The reaction HfCp2Me2 → Hf(C5H5)2Me* + Me* (HfCp2Me2 = bis(cyclopentadienyl)dimethylhafnium) at a full inhibitor layer of butanethiol (bound by BuSH → C4H9S* + ½ H2; 6.1 per nm²) on clean (110) facet of W (10 Pa gas pressure, 1.48 nm² cell) was studied in transition-state theory on r2SCAN+rVV10 (remark: not checked against measurements; a surface atom is drawn up, over an unknown barrier; from a constrained structure, not a true saddle; with estimated vibrations), where its log10 of the first-order pre-exponential factor for reaction of the adsorbed species in s⁻¹ at 250 °C equals 10.0 and its log10 of the first-order rate constant for reaction of the adsorbed species, in s⁻¹, at 250 °C equals -68.0.

The reaction Ru(EtCp)(NC4H4) → Ru(EtCp)* + NC4H4* (Ru(EtCp)(NC4H4) = (ethylcyclopentadienyl)(pyrrolyl)ruthenium) at a full inhibitor layer of aniline (bound by aniline → C6H6N* + ½ H2; 5.4 per nm²), less one molecule per cell, on clean (111) facet of Cu (10 Pa gas pressure, 1.48 nm² cell) was studied in transition-state theory on r2SCAN+rVV10 (remark: not checked against measurements; a higher saddle may lie on the way; a surface atom is drawn up, over an unknown barrier; from a constrained structure, not a true saddle; with estimated vibrations), where its log10 of the first-order pre-exponential factor for reaction of the adsorbed species in s⁻¹ at 250 °C equals 13.4 and its log10 of the first-order rate constant for reaction of the adsorbed species, in s⁻¹, at 250 °C equals -13.7.

The reaction O-H* + Ru(tmm)(CO)3 → O-Ru(CO)3(tmm·H)* (Ru(tmm)(CO)3 = tricarbonyl(trimethylenemethane)ruthenium) at a full inhibitor layer of benzoic acid (bound by PhCOOH + OH* → C7H5O2* + H2O; 3.4 per nm²), less one molecule per cell, on amorphous SiO2 with 4.1 OH/nm² (10 Pa gas pressure, 1.45 nm² cell) was studied in transition-state theory on r2SCAN+rVV10 (remark: not checked against measurements; one patch of a glass that a learned potential made; the slab has a lower form; with estimated vibrations), where its log10 of the first-order pre-exponential factor for reaction of the adsorbed species in s⁻¹ at 250 °C equals 11.9 and its log10 of the first-order rate constant for reaction of the adsorbed species, in s⁻¹, at 250 °C equals -6.3.

The reaction Ru(tmm)(CO)3 → C7H5O3Ru* + H* (by C-H scission; Ru(tmm)(CO)3 = tricarbonyl(trimethylenemethane)ruthenium) at a full inhibitor layer of butanethiol (bound by BuSH + OH* → C4H9S* + H2O; 5.7 per nm²) on wurtzite CoO(0001) with 5.7 bridging OH per nm² (a model of cobalt's native oxide) (1.40 nm² cell, gas at 10 Pa) was studied in transition-state theory on r2SCAN+rVV10 (remark: not checked against measurements; a structure isn't fully relaxed; from a constrained structure, not a true saddle; with estimated vibrations), where its log10 of the first-order pre-exponential factor for reaction of the adsorbed species in s⁻¹ at 250 °C equals 12.9 and its log10 of the first-order rate constant for reaction of the adsorbed species, in s⁻¹, at 250 °C equals -48.6.

The reaction [C4H12NSi]* + Hf(NMe2)4 → NMe2* + [C4H12NSi]Hf(NMe2)3* (Hf(NMe2)4 = tetrakis(dimethylamido)hafnium) at a full inhibitor layer of bis(dimethylamino)dimethylsilane (bound by SiMe2(NMe2)2 → SiC4H12N* + C2H6N*; 1.3 per nm²) on pristine cubic TaN(100), distorted (10 Pa gas pressure, 1.54 nm² cell) was studied in transition-state theory on r2SCAN+rVV10 (remark: not checked against measurements; from a constrained structure, not a true saddle; its electronic state is in doubt; the ideal slab's distortion is peculiar to this cell; with estimated vibrations), where its log10 of the first-order pre-exponential factor for reaction of the adsorbed species in s⁻¹ at 250 °C equals 6.6 and its log10 of the first-order rate constant for reaction of the adsorbed species, in s⁻¹, at 250 °C equals -24.0.

Within transition-state theory on r2SCAN+rVV10, the reaction Hf(NMe2)4 → HfC8H24N4(H)* (in which the surface's O-H bond parts, with what it took from the surface in brackets; Hf(NMe2)4 = tetrakis(dimethylamido)hafnium) at a full inhibitor layer of imidazole (bound by imidazole + OH* → C3H3N2* + H2O; 3.3 per nm²) on amorphous HfO2 with 6.7 OH per nm² (1.19 nm² cell, gas at 10 Pa) (remark: not checked against measurements; from a constrained structure, not a true saddle; one patch of a glass that a learned potential made; the true top may be higher; with estimated vibrations) is found to have a log10 of the first-order pre-exponential factor for reaction of the adsorbed species in s⁻¹ at 250 °C of 12.5.

The reaction O-H* + Ru(tmm)(CO)3 → O-Ru(CO)3(tmm·H)* (Ru(tmm)(CO)3 = tricarbonyl(trimethylenemethane)ruthenium) at a full inhibitor layer of 3-hexyne (bound by hexyne + H* → C6H11*; 3.1 per nm²), less one molecule per cell, on TiN(111) capped by 1 ML O in the next-layer N positions, with one in three O bearing H (10 Pa gas pressure, 1.62 nm² cell) was studied in transition-state theory on r2SCAN+rVV10 (remark: not checked against measurements; from a constrained structure, not a true saddle; with estimated vibrations), where its log10 of the first-order pre-exponential factor for reaction of the adsorbed species in s⁻¹ at 250 °C equals 13.3 and its log10 of the first-order rate constant for reaction of the adsorbed species, in s⁻¹, at 250 °C equals -16.7.

The reaction Hf(NMe2)4 → Hf(NMe2)3* + NMe2* (Hf(NMe2)4 = tetrakis(dimethylamido)hafnium) at a full inhibitor layer of butylphosphonic acid (bound by BuPO3H2 → PC4H10O3* + ½ H2; 5.4 per nm²) on bare Co(0001) (1.47 nm² cell, gas at 10 Pa) was studied in transition-state theory on r2SCAN+rVV10 (remark: not checked against measurements; a surface atom is drawn up, over an unknown barrier; from a constrained structure, not a true saddle; the top may be a constrained point on the way into the layer; with estimated vibrations), where its log10 of the first-order pre-exponential factor for reaction of the adsorbed species in s⁻¹ at 250 °C equals 9.9 and its log10 of the first-order rate constant for reaction of the adsorbed species, in s⁻¹, at 250 °C equals -38.1.

The reaction Hf(NEtMe)4 → Hf(NEtMe)3* + NEtMe* (opening one of the surface's Si-Si bonds; Hf(NEtMe)4 = tetrakis(ethylmethylamido)hafnium) on dimerized Si(100)-(2×1) surface saturated with one Cl atom per dimer atom (10 Pa gas pressure, 1.18 nm² cell) was studied in transition-state theory on r2SCAN+rVV10 (remark: this method missed its lab check on sticking probabilities; a higher saddle may lie on the way; a lower path may exist; an electron probably moves on adsorption; crowded by its periodic images; with estimated vibrations), where its log10 of the first-order pre-exponential factor for reaction of the adsorbed species in s⁻¹ at 250 °C equals 8.7 and its log10 of the first-order rate constant for reaction of the adsorbed species, in s⁻¹, at 250 °C equals -22.7.

The reaction N-H* + Ru(PhEt)(Et-chd) → N-Ru(PhEt)(Et-chd·H)* (Ru(PhEt)(Et-chd) = (1-ethyl-1,4-cyclohexadiene)(ethylbenzene)ruthenium) on a-Si3N4 (F: 4.3 nm⁻², NH: 4.3 nm⁻²) (10 Pa gas pressure, 1.16 nm² cell) was studied in transition-state theory on r2SCAN+rVV10 (remark: this method missed its lab check on sticking probabilities; a lower path may exist; crowded by its periodic images; its edge-sharing tetrahedra may be unusually reactive; one patch of a glass that a learned potential made; the saddle may be that of another motion; the slab has a lower form; with estimated vibrations), where its log10 of the first-order pre-exponential factor for reaction of the adsorbed species in s⁻¹ at 250 °C equals 12.6 and its log10 of the first-order rate constant for reaction of the adsorbed species, in s⁻¹, at 250 °C equals -3.7.

Within transition-state theory on r2SCAN+rVV10, the reaction Hf(MeCp)2Me2 → Hf(MeCp)Me2* + MeCp* (Hf(MeCp)2Me2 = dimethylbis(methylcyclopentadienyl)hafnium) at a full inhibitor layer of butanethiol (bound by BuSH → C4H9S* + ½ H2; 5.7 per nm²) on clean (0001) facet of Ru (10 Pa gas pressure, 1.57 nm² cell) (remark: not checked against measurements; a surface atom is drawn up, over an unknown barrier; from a constrained structure, not a true saddle; the top may be a constrained point on the way into the layer; with estimated vibrations) is found to have a log10 of the first-order pre-exponential factor for reaction of the adsorbed species in s⁻¹ at 250 °C of 11.2 and a log10 of the first-order rate constant for reaction of the adsorbed species, in s⁻¹, at 250 °C of -58.8.

Within transition-state theory on r2SCAN+rVV10, the reaction [C4H9S]* + Hf(NMe2)4 → NMe2* + [C4H9S]Hf(NMe2)3 (Hf(NMe2)4 = tetrakis(dimethylamido)hafnium) at a full inhibitor layer of butanethiol (bound by BuSH → C4H9S* + H*; 4.4 per nm²) on adsorbate-free (010) face of NiSi (Miller indices referred to the Pnma cell with b shortest) (10 Pa gas pressure, 1.13 nm² cell) (remark: not checked against measurements; crowded by its periodic images; from a constrained structure, not a true saddle; the slab has a lower form; with estimated vibrations) is found to have a log10 of the first-order pre-exponential factor for reaction of the adsorbed species in s⁻¹ at 250 °C of 8.2 and a log10 of the first-order rate constant for reaction of the adsorbed species, in s⁻¹, at 250 °C of -31.6.

The reaction [C8H17O3P]H* + MoO2Cl2 → [C8H17O3P]MoOCl2(OH)* at a full inhibitor layer of octylphosphonic acid (bound by OctPO3H2 → PC8H18O3* + ½ H2; 5.9 per nm²), less one molecule per cell, on bare Mo(110) (1.54 nm² cell, gas at 10 Pa) was studied in transition-state theory on r2SCAN+rVV10 (remark: not checked against measurements; an unconfirmed saddle; other bonds change too; the reference layer relaxed to a lower form; with estimated vibrations), where its log10 of the first-order pre-exponential factor for reaction of the adsorbed species in s⁻¹ at 400 °C equals 11.5 and its log10 of the first-order rate constant for reaction of the adsorbed species, in s⁻¹, at 400 °C equals 6.3.

Within transition-state theory on r2SCAN+rVV10, the reaction Ru(EtCp)(NC4H4) → Ru(NC4H4)* + EtCp* (Ru(EtCp)(NC4H4) = (ethylcyclopentadienyl)(pyrrolyl)ruthenium) on clean (111) facet of Pt (10 Pa gas pressure, 1.07 nm² cell) (remark: this method missed its lab check on sticking probabilities; a lower, reacted state exists; crowded by its periodic images; its electronic state is in doubt; with estimated vibrations) is found to have a log10 of the first-order pre-exponential factor for reaction of the adsorbed species in s⁻¹ at 250 °C of 13.2 and a log10 of the first-order rate constant for reaction of the adsorbed species, in s⁻¹, at 250 °C of 5.0.

The reaction [C5H7O2]* + Zr(NMe2)4 → NMe2* + [C5H7O2]Zr(NMe2)3* (Zr(NMe2)4 = tetrakis(dimethylamido)zirconium) at a full inhibitor layer of acetylacetone (enol) (bound by Hacac + OH* → C5H7O2* + H2O; 3.0 per nm²) on hydroxylated m-ZrO2(-111) with 4.5 bridging OH/nm² (10 Pa gas pressure, 1.33 nm² cell) was studied in transition-state theory on r2SCAN+rVV10 (remark: not checked against measurements; a higher saddle may lie on the way; an unconfirmed saddle; with estimated vibrations), where its log10 of the first-order pre-exponential factor for reaction of the adsorbed species in s⁻¹ at 250 °C equals 6.8 and its log10 of the first-order rate constant for reaction of the adsorbed species, in s⁻¹, at 250 °C equals -16.9.

The reaction Ru(tmm)(CO)3 → Ru(tmm)(CO)2* + CO (Ru(tmm)(CO)3 = tricarbonyl(trimethylenemethane)ruthenium) at a full inhibitor layer of 3-hexyne (bound by hexyne + H* → C6H11*; 2.7 per nm²), less one molecule per cell, on a-MoO3 surface (4.1 OH nm⁻²) representing the native oxide of molybdenum (10 Pa gas pressure, 1.46 nm² cell) was studied in transition-state theory on r2SCAN+rVV10 (remark: not checked against measurements; an unconfirmed saddle; one patch of a glass that a learned potential made; with estimated vibrations), where its log10 of the first-order pre-exponential factor for reaction of the adsorbed species in s⁻¹ at 250 °C equals 14.0, its log10 of the first-order rate constant for reaction of the adsorbed species, in s⁻¹, at 250 °C equals -4.9, its base-10 logarithm of the reverse rate coefficient in s⁻¹ at 250 °C equals 10.2 and its log10 γ (γ = reaction probability per collision) at 250 °C equals -15.9.

The reaction Ge-H* + MoF6 → Ge-F* + MoHF5 on H-terminated Si0.5Ge0.5(100)-(2×1) (one H per dimer atom) (10 Pa gas pressure, 1.22 nm² cell) was studied in transition-state theory on r2SCAN+rVV10 (remark: this method missed its lab check on sticking probabilities; a higher saddle may lie on the way; an electron probably moves on adsorption; one random arrangement of the alloy; the path was followed in a higher electronic state; with estimated vibrations), where its log10 of the first-order pre-exponential factor for reaction of the adsorbed species in s⁻¹ at 250 °C equals 11.2 and its log10 of the first-order rate constant for reaction of the adsorbed species, in s⁻¹, at 250 °C equals 1.8.

Within transition-state theory on r2SCAN+rVV10, the reaction O-[C3H9Si]* + MoO2Cl2 → O-MoOCl2(O[C3H9Si])* at a full inhibitor layer of (dimethylamino)trimethylsilane (bound by SiMe3(NMe2) + H* → SiC3H9* + C2H7N; 2.8 per nm²), less one molecule per cell, on hydroxylated (0001) face of hexagonal wurtzite ZnO with OH in bridging positions at 5.6 groups per nm² (10 Pa gas pressure, 1.44 nm² cell) (remark: not checked against measurements; an unconfirmed saddle; other bonds change too; the polar slab has an unscreened field; with estimated vibrations) is found to have a log10 of the first-order pre-exponential factor for reaction of the adsorbed species in s⁻¹ at 400 °C of 13.2 and a log10 of the first-order rate constant for reaction of the adsorbed species, in s⁻¹, at 400 °C of -4.1.